{"formula": "ScGaN2", "sg": "P4/mmm", "case": "+0.5% biaxial strain in the (100) plane", "xc": "PBEsol", "volume [Å³/atom]": 10.6}
{"formula": "Ba2BiNbO6", "sg": "P4/mmm", "xc": "r²SCAN", "volume [Å³/atom]": 15.8}
{"formula": "ordered Hf0.5Ti0.5SiO4", "sg": "I-4m2", "xc": "SevenNet-l3i5 (machine-learned potential)", "volume [Å³/atom]": 10.5}
{"formula": "YInGa6N8", "sg": "C2/m", "xc": "r²SCAN+D3(BJ)-ATM", "volume [Å³/atom]": 10.6}
{"formula": "Ta5TiC6", "sg": "C2/m", "xc": "PET-MAD-S 1.6 (machine-learned potential)", "volume [Å³/atom]": 10.9}
{"formula": "InAl2Bi3", "sg": "P3m1", "xc": "LAK", "volume [Å³/atom]": 36.6}
{"formula": "ordered Sn0.5Ge0.5P", "sg": "I-42d", "xc": "PBEsol", "volume [Å³/atom]": 21.5}
{"formula": "SrPtSb", "sg": "P-6m2", "case": "+0.75% biaxial strain in the (0001) plane", "xc": "PET-OMat-S (machine-learned potential)", "volume [Å³/atom]": 27.7}
{"formula": "Li2Cu2SnS4", "sg": "I-42m", "xc": "PET-OMat-S (machine-learned potential)", "volume [Å³/atom]": 20.0}
{"formula": "β-LiAl", "sg": "Fd-3m", "xc": "PBE", "volume [Å³/atom]": 16.1}
{"formula": "LuAl3O6", "sg": "R3", "case": "+1.6% uniaxial strain along [1-100]", "xc": "PET-MAD-S 1.6+D3(BJ) (machine-learned potential)", "volume [Å³/atom]": 9.5}
{"formula": "AlBN2", "sg": "Cm", "xc": "CHGNet 0.3.0 (machine-learned potential)", "volume [Å³/atom]": 8.8}
{"formula": "ordered W0.5Mo0.5S1.5Se0.5", "sg": "P3m1", "case": "+3% uniaxial strain along [1-100]", "xc": "GFN1-xTB (tight binding)", "volume [Å³/atom]": 18.1}
{"formula": "IrWO5", "sg": "Amm2", "case": "-2% uniaxial strain along [010]", "xc": "PET-MAD-S 1.6 (machine-learned potential)", "volume [Å³/atom]": 12.8}
{"formula": "GeSi6C7", "sg": "I-4m2", "xc": "PET-OMat-S (machine-learned potential)", "volume [Å³/atom]": 10.7}
{"formula": "In4Ga3As7", "sg": "R3m", "xc": "r²SCAN", "volume [Å³/atom]": 26.0}